* strontium nitride bromide (10-14) (R-3m)/germanium (110) (Fd-3m) interface: r2SCAN+rVV10 work of separation 1.17 J/m², shortest distance across 1.91 Å, interface dipole -2.64 eV
* lithium (110) (Im-3m)/VTc (110) (Pm-3m) interface: r2SCAN+rVV10 work of separation 2.26 J/m², shortest distance across 2.77 Å, contact potential -1.58 eV
* Si3Ge (110) (P-4m2) [diamond structure (100)]/KNdS2 (10-14) (R-3m) stack, lattice match 2: r2SCAN+rVV10 with HSE06 band edges (remark: 4f levels left out) valence offset (film less substrate) 1.93 eV, conduction offset (film less substrate) -0.312 eV
* lead (111) (Fm-3m)/zinc pyrovanadate (021) (C2/m) interface: r2SCAN+rVV10 shortest distance across 2.46 Å, interface dipole -1.84 eV
* vanadium (110) (Im-3m)/indium disilicate (110) (C2/m) interface: r2SCAN+rVV10 (remark: this method failed a lab check: work of separation) work of separation 3.03 J/m²
* ordered Mg0.5Zn0.5S [I-42d, No. 122]: HSE06 with spin-orbit coupling where it matters, over all directions electron effective mass 0.24 electron masses
* ruthenium monosilicide (110) (P213)/silver indium oxide (01-12) (R-3m) stack, lattice match 2: r2SCAN+rVV10 with HSE06 band edges valence offset (film less substrate) 1.45 eV, conduction offset (film less substrate) 0.531 eV
* I-42d CdSiAs2(110) on Fd-3m Si(111): r2SCAN+rVV10 shortest distance across 2.34 Å
* Nb3Ag on top of a-HfSiO4: r2SCAN meta-GGA (remark: a learned potential made the glass) work function of the parted electrode 3.86 eV, unrelaxed work of separation 1.01 J/m²
* molybdenum (110)/niobium pentoxide (100) interface: r2SCAN+rVV10 (remark: this method failed a lab check: a work of adhesion's change between two substrates) work of separation 2.13 J/m², work of adhesion (at most twice the metal's surface energy) 2.13 J/m², contact angle 112 degrees
* Al3Co on amorphous HfSiO4: r2SCAN meta-GGA (remark: a learned potential made the glass) work function of the parted electrode 4.18 eV, unrelaxed work of separation 1.02 J/m²
* Im-3m Ir3Ge7(110) on F-43m InAs(110): r2SCAN+rVV10 (remark: this method failed a lab check: work of separation) work of separation 1.45 J/m²